Calculations on a C-vacancy complex (Vac_Ge–C_Ge) in germanium-I (at the measured lattice, charge -3, spin 1/2, about Cs symmetry, nucleus: Ge with 4 Ge at 2.45 to 2.46 Å, 5.8 Å from the atom with the most spin, mean of 2 alike) with r2SCAN on HSE06 geometries (remark: the isotropic part lacks core polarization) yield an isotropic hyperfine coupling A_iso of the ⁷³Ge nucleus of -2.37 MHz and a uniaxial part (A∥ − A_iso)/2 of the Ge-73 hyperfine tensor of -1.01 MHz.